First-principles data

Task: estimate the HSE06 result for a Si dangling bond (backed by three O) with As in place of the Si near the interface of SiO2 on Si(001) (3.1 Å into the amorphous SiO2 from interface 1) (remark: one site in one model; shallow levels aren't counted).
Answer: stable charge q for EV ≤ EF ≤ EC of Si 0.00 e